Computed values

We ran r2SCAN with a full core hole on an O atom (neighbours Ga at 1.82 Å (which has 4 O), In at 2.10 Å (4 O), In at 2.23 Å (5 O); 3.16 Å from the defect) at an O vacancy (charge +2; the missing O was bonded to 1 In and 2 Zn; nearest metals In at 2.3 Å, Zn at 2.5 Å, Zn at 2.8 Å, Ga at 3.2 Å and Ga at 3.4 Å) in amorphous InGaZnO4 of low density (4.75 g/cm³) (1 eV broadening, energy scale calibrated to ZnO's measured peak) (remark: not checked against measurements; a learned potential made the glass) and found that its oxygen K-edge photoabsorption cross section at peak 1 of 4 is 0.79 Mb, its O K-edge absorption cross section at the 2nd of 4 peaks is 0.88 Mb, its O K-edge NEXAFS cross section at the 3rd of 4 maxima is 0.50 Mb and its absolute height of the 4th of 4 oxygen K-edge XAS peaks is 0.42 Mb.